Compound & Case & Theory & Remark & log10 of the equilibrium fractional coverage of the molecular (non-dissociated) precursor state at 250 °C, ignoring its reactions \\
\hline
OH-terminated amorphous Al$_{2}$O$_{3}$ (7.2 OH nm⁻²) & Mo(CO)6 adsorbed on a full inhibitor layer of (dimethylamino)trimethylsilane (bound by SiMe3(NMe2) + H* → SiC3H9* + C2H7N; 2.7 per nm²), 1.11 nm² supercell, gas pressure 10 Pa & transition-state theory on rev-vdW-DF2//r2SCAN+rVV10 & not checked against measurements; one patch of a glass that a learned potential made; the slab has a lower form; with estimated vibrations & -8.2 \\
bare (100) face of TiN & tricarbonyl(trimethylenemethane)ruthenium adsorbed on a full inhibitor layer of benzenethiol (bound by PhSH → C6H5S* + ½ H2; 2.8 per nm²), less one molecule per cell,, 1.78 nm² supercell, gas pressure 10 Pa & transition-state theory on r2SCAN+rVV10 & not checked against measurements; its electronic state is in doubt; with estimated vibrations & -5.1 \\
amorphous Si$_{3}$N$_{4}$ film surface with NH$_{2}$ and NH site densities of 4.3 and 4.3 nm⁻², respectively & bis(ethylcyclopentadienyl)ruthenium adsorbed on a full inhibitor layer of HCOOH (bound by HCOOH + NH2* → CHO2* + NH3; 4.3 per nm²), 1.16 nm² supercell, gas pressure 10 Pa & transition-state theory on r2SCAN+rVV10 & not checked against measurements; one patch of a glass that a learned potential made; the slab has a lower form; with estimated vibrations & -4.6 \\
SiOCH model surface of methylated a-SiO$_{2}$ (2.8 Si-CH$_{3}$/nm², 1.4 OH/nm²) & dicarbonyl(cyclopentadienyl)(ethyl)ruthenium adsorbed on a full inhibitor layer of (dimethylamino)trimethylsilane (bound by SiMe3(NMe2) + H* → SiC3H9* + C2H7N; 0.7 per nm²), 1.45 nm² supercell, gas pressure 10 Pa & transition-state theory on optB88-vdW//r2SCAN+rVV10 & not checked against measurements; one patch of a glass that a learned potential made; the slab may have a lower form; with estimated vibrations & -6.8 \\
Ru(0001), with a quarter layer of O in hcp hollows (2×2) & RuO4 adsorbed, 1.01 nm² cell, gas at 10 Pa & transition-state theory on r2SCAN+rVV10 & not checked against measurements; a lower, reacted state exists & 0.0 \\
amorphous TiO2 with 4.1 OH per nm², carrying the product of O-H* + Ru(EtCp)2 → O-Ru(EtCp)* + EtCpH & H2 adsorbed, 1.46 nm² cell, gas at 10 Pa & transition-state theory on r2SCAN+rVV10 & not checked against measurements; includes a rearrangement of the surface; one patch of a glass that a learned potential made; the adsorbed molecule has a nearly broken bond & -7.9 \\
a-Si$_{2}$N$_{2}$O with NH$_{2}$, OH and NH surface densities of 1.7, 3.4 and 3.4 nm⁻² & tetrakis(dimethylamido)hafnium adsorbed, 1.18 nm² supercell, gas pressure 10 Pa & transition-state theory on rev-vdW-DF2//r2SCAN+rVV10 & not checked against measurements; crowded by its periodic images; one patch of a glass that a learned potential made; the adsorbed molecule has a nearly broken bond; the slab has a lower form & -11.0 \\
AlN(0001) with 75% of the surface Al atoms bearing NH$_{2}$ and 25% bearing NH$_{3}$ & bis(cyclopentadienyl)dihydridomolybdenum adsorbed, 1.00 nm² supercell, gas pressure 10 Pa & transition-state theory on HSE06-D3(BJ)//r2SCAN+rVV10 & not checked against measurements; the polar slab has an unscreened field & -6.6 \\